Calculated properties

We ran DFT-r2SCAN on tetragonal BaRhAsH [P4/nmm, no. 129] (remark: the magnetic order is undecided) and found that its net magnetic moment μ is 0.10 μB/atom.